CH3CH(CH3)OH* dissociation to CH3CH(CH3)O* and H* on the PhEt-covered Ru(0001) surface (1.3 PhEt/nm²), 1.59 nm² cell, PhEt: ethylbenzene / harmonic transition-state theory on optB88-vdW//rev-vdW-DF2 (remark: the same calculation in rev-vdW-DF2 missed its lab check on clean surfaces' barriers; any barrier to entering the layer is left out; may be too fast, as any rise to the separated fragments isn't counted) / log10 of the reactive sticking coefficient at 300 °C, neglecting site blocking by the layer -0.3
surface reaction AlH(CH3)2(a) → AlH(CH3)(a) + CH3(a) on Al-terminated Al3Ta(110) with Ta preadsorbed at 17.9 atoms nm⁻², slab area 1.4 × 10⁻¹⁴ cm² per cell / harmonic transition-state theory on rev-vdW-DF2 (remark: this method missed its lab check on clean surfaces' barriers; the barrier may be too high, as the path starts above the reactants' lowest state; further bonds break past the saddle) / log10 of the reaction probability per incident gas molecule at 300 °C 0.0